First-principles data

NiIr2O6 [P4_2/mnm, no. 136], (001) face, t_film = 13.9 Å by optB88-vdW => magnetic moment per atom 0.25 Bohr magnetons per atom
AlInBP3 [P3m1, no. 156], (11-20) face, t_film = 7.4 Å by HSE06 => surface energy σ 0.42 J/m2
AlZn2PtY4 [R-3m, no. 166], (11-20) face, t_film = 12.4 Å by PBEsol => theoretical band-gap energy 0.00 eV
SnAgPd2 [Fm-3m, no. 225], (110) face, t_film = 4.5 Å by r²SCAN => surface energy σ 0.97 J/m2
ZrOsFeSn [P-43m] by r2SCAN+rVV10 => atomic volume 15.9 Å³/atom
Hg2La [P6/mmm, no. 191], (11-20) face, t_film = 5.0 Å by r²SCAN => nearest-neighbor distance averaged over all atoms 3.163 Å, distance between the top and bottom atomic planes of the slab 2.976 Å, shortest interatomic distance d_min 3.101 Å
PtY3Mg3Si2 [P-62m, no. 189] by PBEsol => lowest ω_opt(Γ) (< 0 if imaginary) 96.28 1/cm
vanadium(III) chloride (VCl3) [P-31m, no. 162], 2D slab, 2 ML by r²SCAN => maximum spin magnetic moment on a single atom 1.817 μB
Al3RhLa3Ge2 [P-62m, no. 189], (10-10) face, t_film = 12.5 Å by r2SCAN+D3(BJ)-ATM+SOC => workfunction 2.57 eV
Sc3Cu3SiGe2 [P-62m], (10-10) surface, 22.2 Å film by HSE06 => workfunction 3.06 eV
MgCd5S4Te2 [Cm], neutral Cd vacancy (site 3 of 5), 36-atom cell by r²SCAN => average outward relaxation of the first-neighbor shell around the defect -0.275 Å, largest host-atom relaxation distance 0.578 Å
magnesium hafnate (MgHfO3) [R-3, no. 148], (10-11) face, t_film = 8.7 Å by LDA => E_vac − E_VBM 6.67 eV
EuHgPb [P63mc], (10-10) surface, 17.2 Å film by r²SCAN => workfunction 4.19 eV
Al2MgGeN4 [Pm, no. 6], neutral Mg on the Ge site, calculated in a cell of 32 atoms by r²SCAN (remark: doubtful) => maximum spin magnetic moment on a single atom 0.747 μB
InRh2Ba [R-3m, no. 166], (11-20) face, t_film = 6.9 Å by SevenNet-0 (machine-learned potential) => surface energy σ 0.88 J/m2
AuMg2BaSi [I4mm, no. 107], (100) face, t_film = 4.5 Å by r²SCAN => nearest-neighbor distance averaged over all atoms 2.688 Å, distance between the top and bottom atomic planes of the slab 2.876 Å, shortest interatomic distance d_min 2.423 Å
FeCo2 [I4/mcm, no. 140] by HSE06 => magnetic moment per atom 2.19 Bohr magnetons per atom
Al5RhRu4, (110)-oriented film, ~9 Å slab cut parallel to {310} of the cubic parent structure, with Pt occupying the outermost Al sites by rev-vdW-DF2 => workfunction 5.15 eV
Al4Ga2AsSb5 [C2, no. 5], neutral Sb on the Al site (next to 4 Sb), calculated in a cell of 36 atoms by HSE06 (remark: doubtful: the run may have ended in a false, metastable or unconverged electronic or spin state) => theoretical largest eigenvalue gap in the neighborhood of the Fermi level 0.361 eV, theoretical energy gap between occupied and unoccupied states 0.000 eV, total magnetic moment per cell 0.000 μB, maximum spin magnetic moment on a single atom 0.055 μB
NbTaSrBa3O9 [P3m1, no. 156] by r²SCAN => atomic volume 15.6 Å³/atom
Hf2Sc5LuN8 [Immm, no. 71] by PET-OMat-S (machine-learned potential) => atomic volume 11.8 Å³/atom
tetragonal scheelite bismuth vanadate by GW (G₀W₀@r2SCAN) => theoretical largest eigenvalue gap in the neighborhood of the Fermi level 3.467 eV, theoretical energy gap between occupied and unoccupied states 3.467 eV
Ag2AuPt [P-6m2, no. 187] by HSE06 (remark: doubtful: it includes the strain energy of another functional's geometry) => formation energy from the elements -0.06 eV atom⁻¹
4H-zinc sulfide [P6_3mc, no. 186], Sb incorporated on the S sublattice (site 2 of 2), substitution level 1/16 by r²SCAN (remark: doubtful: the moment doesn't fit the electron count, so bands are partly filled on this k-mesh) => total magnetic moment per cell 0.778 μB, maximum spin magnetic moment on a single atom 0.207 μB